- monoclinic Sr₂Ag₄AlPbGe₂ [C2, no. 5]: PET-MAD-S 1.6 (machine-learned potential) polycrystalline shear wave velocity 2.009 km/s, Debye temperature from elastic constants 234.3 K
- monoclinic Ni₂NbPO₇ [Cm, no. 8]: PBEsol (remark: not the ground state) polycrystalline shear wave velocity 3.094 km/s, Debye temperature from elastic constants 457.1 K